Calculated properties

binary-encounter-Bethe (BEB) theory on Hartree-Fock orbitals with an ωB97M-V threshold run on gaseous ClF2, name: chlorine difluoride (remark: not checked against measurements) finished: total electron-impact ionization cross section Q_ion(200 eV) = 4.23 Å², total electron-impact ionization cross section Q_ion(500 eV) = 2.74 Å², total electron-impact ionization cross section Q_ion(1000 eV) = 1.73 Å²
LAK on r²SCAN geometries run on amorphous InGaZnO₄, O atom (bonded to 1 In and 2 Ga; 1.79 Å from the defect) at interstitial H (charge +1; as a hydroxyl; nearest metals In at 2.4 Å, Zn at 2.5 Å, Zn at 2.6 Å, In at 2.6 Å and Ga at 2.7 Å) (remark: such values missed their lab check; a learned potential made the glass) finished: electric quadrupole coupling constant C_Q of the O-17 nucleus = 5.28 MHz
r²SCAN+rVV10 run on bare Ru(0001), reaction [C6H5N]H* + Hf(OtBu)4 → [C6H5N]Hf(OtBu)3* + tBuOH (Hf(OtBu)4 = tetrakis(tert-butoxo)hafnium) at a full inhibitor layer of aniline (bound by aniline → C6H6N* + ½ H2; 1.9 per nm²), 1.57 nm² cell (remark: not checked against measurements) finished: transition-state energy relative to the separated reactants = -0.62 eV, E_a from the adsorbed state = 0.70 eV, reaction energy from the separated reactants to the adsorbed products = -1.17 eV, ΔE_rxn (separated reactants → separated products) = -0.37 eV
B2GP-PLYP-D3(BJ)//ωB97X-D3(BJ) run on ionizing collision of an electron with a free C₂HF molecule producing C₂F + H⁺ + 2e, parent molecule: fluoroacetylene (remark: this method's mean absolute error is over its lab check's limit) finished: thermochemical onset at 0 K = 19.33 eV
B2GP-PLYP-D3(BJ)//ωB97X-D3(BJ) run on gaseous Sn(OtBu)2, name: bis(tert-butoxo)tin (remark: not checked against measurements) finished: IE_v = 8.88 eV, adiabatic ionization potential = 8.52 eV, VEA = 0.31 eV, EA_adiab = 0.61 eV, first VDE of the corresponding monoanion = 0.89 eV
transition-state theory on optB88-vdW//r²SCAN+rVV10 run on bare Cu(111) slab, (cyclopentadienyl)tris(dimethylamido)hafnium adsorbed on a full inhibitor layer of iodoethane (bound by EtI → C2H5* + I*; 2.7 per nm²), less one molecule per cell,, 1.48 nm² cell (remark: not checked against measurements; with estimated vibrations) finished: Arrhenius parameter E_a of molecular desorption at 250 °C = 1.13 eV, log10[k_des,mol (s⁻¹)] at 150 °C = 5.6, log10[k_des,mol (s⁻¹)] at 250 °C = 8.2, log10[k_des,mol (s⁻¹)] at 350 °C = 10.0
r²SCAN molecular dynamics run on Si(100)-(2×1):H surface (one H per dimer atom) after substitution of F for H at 0.8 sites/nm², recoil ejection of F from the surface, kick along the outward normal to the F atom, which has 1 F-Si bond to the surface and is outermost, 1.18 nm² cell at 0 K, one trajectory after a recoil of 6.766 eV finished: peak restoring force on F = 3.82 eV/Å, fluorine height increase Δh at peak force = 0.45 Å, emission angle with respect to the normal at the moment the fluorine escapes the surface = 16 degrees, in-plane kinetic energy of F on leaving the surface = 0.07 eV, kinetic energy in the slab upon escape of the fluorine atom = 0.30 eV, displacement of the most displaced slab atom as the fluorine atom clears the surface = 0.43 Å
r²SCAN-D4/SMD//B3LYP-D4 run on aq. reaction producing H₂O + Si(OH)₃(OOH) from H₂O₂ + Si(OH)₄, undissociated molecules at 1 mol/L in pure water, no explicit solvent (remark: checked against only a few measurements) finished: change in Gibbs energy on reaction at 25 °C = 21.8 kJ mol⁻¹
HSE06 at r²SCAN's lattice run on monoclinic HfO2 (P21/c), vacancy of Hf next to interstitial H, charge -3, C1 symmetry finished: H–O bond length at the defect = 0.980 Å, H···O distance from the defect H atom to the nearest acceptor it points toward = 1.849 Å
TASK on r²SCAN+rVV10 geometries run on Mo/o-HfO₂/Mo stack in short circuit ((001)-oriented Pca2_1 film, (110)-oriented metal), 8 cation planes thick, bcc Mo strained to fit the film, abrupt single-domain model, polarization counted from cubic fluorite (remark: the same calculation in HSE06 missed its lab check) finished: electron injection barrier at the electrode from which the polarization points away = 2.48 eV, φ_Bn at the interface where P points from the film into the electrode = 2.74 eV, Φ_p (P pointing away from the interface) = 3.37 eV, Φ_p (P pointing toward the interface) = 3.12 eV
RPBE ΔSCF on r²SCAN+rVV10 geometries run on p(2×2)-O/Ir(111) (0.25 ML, fcc hollow), C atom (in C2H5Ga; bonded to 3 H and C) of reacted GaEt3 (split into C2H5Ga (on Ir and O), C2H5 (on O) and C2H5 (on Ir)), coverage 0.98 per nm² (remark: not checked against measurements; other products may be lower) finished: binding-energy shift of the C 1s photoemission line, vacuum-referenced by adding the adsorbate-free surface's work function, relative to C attached to 3 H and one C in gas-phase GaEt3 = -0.66 eV
PBEsol run on Ruddlesden-Popper form of Sr₂HfO₄, stress-free, space group P42/ncm, the ideal Ruddlesden-Popper cell's axes a ≤ b (remark: the same calculation in r2SCAN+rVV10 missed its lab check) finished: ω_soft (E ∥ a) = 131 1/cm, ω_soft (E ∥ b) = 131 1/cm, soft-mode wavenumber along c = 156 1/cm, relative weight of the soft mode in the phonon part of the permittivity (E ∥ a) = 0.12, ratio of the soft-mode dielectric strength to the ionic permittivity along b = 0.12, relative contribution of the soft mode to the lattice dielectric constant along c = 0.23
ωB97M-V//ωB97X-D3(BJ) run on dissociation of P(O)H⁻ into PO⁻ and H in the gas phase (remark: not checked against measurements) finished: dissociation energy at 0 K = 2.76 eV
r²SCAN+rVV10 run on atomic F adsorbed on amorphous SiO2 with 4.1 F per nm², coverage 0.69 per nm² (remark: one small patch, and a learned potential made the glass; the surface is metastable, as it has a lower form; a bond of the surface opens) finished: shortest adsorbate–surface F–Si distance = 1.57 Å
r²SCAN with HSE06 band edges run on zinc-blende ZnSe (F-43m), Ru on Zn's site, with the pure elements as reservoirs (remark: not checked against measurements) finished: defect formation energy with E_F halfway between the VBM and CBM = 3.38 eV, thermodynamically stable charge state at E_F = E_VBM + E_g/2 = 0.00 e
r2SCAN run on amorphous In-Ga-Zn oxide (In:Ga:Zn = 3:1:1), In atom (neighbours O at 2.10, 2.18, 2.18, 2.22, 2.25 and 2.34 Å; nearest metal Zn at 2.98 Å; 3.66 Å from the defect) at interstitial H (charge 0; as H on metal; nearest metals Zn at 1.7 Å, In at 1.9 Å, In at 3.4 Å, In at 3.5 Å and Zn at 3.6 Å) (remark: a learned potential made the glass; the structure isn't a minimum in HSE06; this form is never the stable one in HSE06) finished: s-orbital spin population in the atom's PAW sphere = -0.002 electrons, atomic p spin population (PAW sphere) = -0.002 electrons, d-orbital spin population in the atom's PAW sphere = 0.001 electrons
RPBE on rescaled r²SCAN geometries run on cubic hafnium mononitride (Fm3̄m), V_Hf–O complex, O next to 3 Hf and 4 N, including the vacancy's formation, O taken from O2 gas, removed Hf referred to the pure element (remark: not checked against measurements; a site further from the vacancy may bind it more) finished: solution energy without ZPE correction = 0.75 eV, solution energy including r2SCAN zero-point energy = 0.82 eV
r²SCAN+rVV10 run on anatase TiO₂ co-doped with 2 Y and 1 W on Ti sites per 8 formula units, lowest arrangement found, stress-free, space group P1 (remark: not checked against measurements; the anatase cell is partly reconstructed) finished: maximum O displacement from the ideal position = 1.26 Å
r2SCAN run on beta-gallia (C2/m), O-site vacancy, on the O site with 3 Ga neighbours at a mean 1.91 Å, net spin 1 μB at charge +1 and 0 μB at charge 0, in a metastable form at charge 0 (remark: one charge is never the lowest (negative U); the host also self-traps holes; such barriers missed their lab check, and real ones can be far lower) finished: classical hole capture barrier at charge 0 from the configuration coordinate diagram = 0.09 eV, Marcus barrier for valence-band hole capture by the 0 charge state = 0.11 eV
spin-polarized r²SCAN+rVV10 on geometries relaxed without spin run on a shorted capacitor of tetragonal (P4mm) BaTiO3 (001) between Cr(001) electrodes, 16 cation planes thick, ending in TiO2 below and BaO above, bcc Cr strained to fit the film, single domain, polarized away from the top interface, reached by spontaneous reversal from the opposite polarity (remark: the same calculation in HSE06 missed its lab check; carriers spilled into the film in r2SCAN+rVV10, so barriers and fields reflect a pinned band edge, not the interface) finished: electron injection barrier at the electrode from which the polarization points away = -0.48 eV, φ_Bn at the interface where P points from the film into the electrode = 0.05 eV, Φ_p (P pointing away from the interface) = 2.72 eV, Φ_p (P pointing toward the interface) = 2.19 eV
r²SCAN+rVV10 run on SiH2(NEt2)2 adsorbed on bare bixbyite Y2O3(111), coverage 0.52 per nm², intact finished: substrate deformation energy E_def,sub = 0.48 eV, adsorbate distortion energy = 2.00 eV, ΔE_int of the deformed adsorbate and slab = -4.86 eV, E_c^nl contribution to E_ads = -0.76 eV
RPBE//rev-vdW-DF2 run on SiHF₃ adsorbed on the Co/Si termination of CoSi(100) (remark: the same calculation in rev-vdW-DF2 missed its lab check on binding energies) finished: G_ads (harmonic), 10 Pa, 200 °C = 0.59 eV, G_ads (harmonic), 10 Pa, 300 °C = 0.83 eV, G_ads (harmonic), 10 Pa, 400 °C = 1.07 eV
RPBE//r²SCAN+rVV10 run on TiN(100), starting from the clean surface, with 5.6 N per nm² each exchanged for 2 O, 0.71 nm² cell (remark: a rebuilt layer, which a real surface needn't reach) finished: Φ = 4.20 eV, change in work function from the unmodified surface = 1.57 eV
HISS run on O interstitial in an amorphous In-Zn mixed oxide (In:Zn = 1:1 by moles of metal), at a site where it rests at charge 0 as a peroxide ion, with O bonded to Zn at 2.02 Å, In at 2.24 Å, and O bonded to In at 2.19 Å, In at 2.32 Å (remark: a learned potential made the glass; not checked against measurements, and a related check on crystals missed; a single hole may be bound too weakly; one site in one model; includes a lasting rearrangement of the glass) finished: charge-state transition level (0/-) under the CBM = 0.14 eV, charge-state transition level (-/2-) under the CBM = 1.52 eV, charge-state transition level (0/-) referenced to the VBM = 2.61 eV, charge-state transition level (-/2-) referenced to the VBM = 1.23 eV